{"compound": "tetragonal CdZn2SeTe2", "space_group": "#119", "system": "(100)-oriented surface, thickness t = 4.3 Å", "method": "HSE06 hybrid DFT", "ionization energy [eV]": 5.76}
{"compound": "hexagonal Zr3Ni4Si2", "space_group": "#189", "system": "(10-10)-oriented surface, thickness t = 21.8 Å", "method": "PET-OMat-S (machine-learned potential)", "γ_surf [J/m2]": 2.00}
{"compound": "K2MnI3Cl3", "space_group": "Fmm2", "method": "DFT (PBEsol)", "remark": "doubtful: the cell and its end members may not have kept one structure", "excess enthalpy over a mechanical mixture of Fm-3m K2MnCl6 and Fm-3m K2MnI6 [meV atom⁻¹]": 15.76}
{"compound": "tetragonal Sc3RuAg2", "space_group": "#123", "system": "(110)-oriented surface, thickness t = 9.2 Å", "method": "AM05", "theoretical bandgap [eV]": 0.00}
{"compound": "hexagonal La3AgAl3Ge2", "space_group": "#189", "system": "(10-10)-oriented surface, thickness t = 18.9 Å", "method": "r2SCAN meta-GGA", "D(E) averaged from about 0.2 eV below to about 0.2 eV above EF [states/eV per atom]": 0.434}
{"compound": "trigonal Fe5Co7", "space_group": "#156", "system": "iridium on the cobalt site (site 7 of 7), 4.76% Ir-doped", "method": "DFT (PBEsol)", "remark": "doubtful", "D(E) averaged from about 0.4 eV below to about 0.4 eV above EF [states/eV per atom]": 1.376, "spin polarisation in the vicinity of the Fermi level [%]": -4.92, "total spin moment per cell [Bohr magnetons]": 41.97, "largest atomic spin magnetic moment [Bohr magnetons]": 2.169}
{"compound": "NiB", "space_group": "Cmcm", "system": "Ga substituting for Ni, 1 in 12", "method": "HSE06 hybrid DFT", "D(E) averaged from about 0.4 eV below to about 0.4 eV above EF [states/eV per atom]": 0.239}
{"compound": "cubic Laves phase LaAl2", "space_group": "Fd-3m", "system": "neutral N interstitial, 24-atom cell, Al-rich", "method": "DFT-LDA", "remark": "doubtful: it includes the strain energy of another functional's geometry", "formation energy [eV]": -1.48}
{"compound": "tetragonal SrNi2Ga2", "space_group": "#139", "system": "(101)-oriented surface, thickness t = 11.5 Å", "method": "r2SCAN+rVV10", "work function φ [eV]": 4.26}
{"compound": "monoclinic KLiMgO2", "space_group": "#12", "system": "neutral magnesium vacancy defect, 30-atom supercell, elemental reference states", "method": "HSE06 hybrid DFT", "remark": "doubtful: it includes the strain energy of another functional's geometry", "formation energy [eV]": 7.54}
{"compound": "Ba4SeTe3", "space_group": "Cmmm", "system": "neutral H interstitial, 32-atom cell", "method": "mTASK", "theoretical max. energy gap near EF [eV]": 2.779, "theoretical occupied-unoccupied gap [eV]": 0.000}
{"compound": "orthorhombic BaAg5Zn2", "space_group": "#71", "method": "PET-OMat-S (machine-learned potential)", "atomic volume [Å^3/atom]": 21.9}